DFT results

| Compound | Symmetry | Theory | Remark | Formation enthalpy [eV/atom] |
|---|---|---|---|---|
| Cu-Sn-Pb compound Cu$_2$Sn$_3$Pb | No. 224 | DFT (LDA) | doubtful: it includes the strain energy of another functional's geometry | 0.07 |
| scandium indium oxide (ScInO$_3$) | No. 31 | DFT (LDA) | doubtful: it includes the strain energy of another functional's geometry | -2.69 |